DFT results

PET-OMAD-S (machine-learned potential) predicts that Sc3InBN5 (space group Imm2) (remark: without LO-TO splitting) has a highest optical phonon frequency at Γ of 676 cm⁻¹.